{"formula": "GeO2 (amorphous)", "case": "reaction Ge-O + NH3 → Ge-NH2 + H-O of one molecule with one Ge-O bond, at one 1.76 Å bond picked as typical, with the attacked Ge bonded to O at 1.76, O at 1.76, O at 1.76 and O at 1.77 Å, and the leaving O to 2 Ge at an angle of 126° to the bond, with the molecule beside it, before it reacts", "xc": "r2SCAN+rVV10", "remark": "a learned potential made the glass; other bonds change too", "Bader charge of the attacked Ge [e]": 2.49, "Bader charge of the leaving O [e]": -1.30, "Bader charge of the molecule's N [e]": -1.28, "Bader charge of the transferred H [e]": 0.48}
{"formula": "GeSe (amorphous)", "case": "reaction Ge-Se + H2O → Ge-OH + H-Se of one molecule with one Ge-Se bond, at one 2.4 Å bond picked for a low product, with the attacked Ge bonded to 4 Se, and the leaving Se to 2 Ge at an angle of 94° to the bond, before the molecule comes", "xc": "r2SCAN+rVV10", "remark": "a learned potential made the glass", "Bader charge of the attacked Ge [e]": 0.96, "Bader charge of the leaving Se [e]": -0.45}
{"formula": "amorphous GeSe2", "case": "reaction Ge-Se + H2S → Ge-SH + H-Se of one molecule with one Ge-Se bond, at one 2.38 Å bond picked for a low product, with the attacked Ge bonded to 4 Se, and the leaving Se to 2 Ge at an angle of 81° to the bond, before the molecule comes", "xc": "r2SCAN+rVV10", "remark": "a learned potential made the glass", "Bader charge of the attacked Ge [e]": 0.98, "Bader charge of the leaving Se [e]": -0.49}
{"formula": "GeS2 (amorphous)", "case": "reaction Ge-S + NH3 → Ge-NH2 + H-S of one molecule with one Ge-S bond, at one 2.42 Å bond picked for a low product, with the attacked Ge bonded to 2 S, and the leaving S to 2 Ge at an angle of 89° to the bond, before the molecule comes", "xc": "r2SCAN+rVV10", "remark": "a learned potential made the glass", "Bader charge of the attacked Ge [e]": 0.89, "Bader charge of the leaving S [e]": -0.76}